First-principles data

Within r2SCAN+rVV10, Ta_6 adsorbed on pristine rutile TiO2(110) (energetically preferred 3D or upright adsorption geometry) (remark: depends on the slab's thickness) is found to have a shortest Ta-Ta distance within the cluster of 2.55 Å, a shortest distance to a surface O atom of 1.90 Å, a net Bader charge on the cluster of 4.17 e, a net Hirshfeld spin moment on the cluster of 0.0 μB and an adhesion energy against the free cluster frozen in this shape (positive if bound) of 17.17 eV.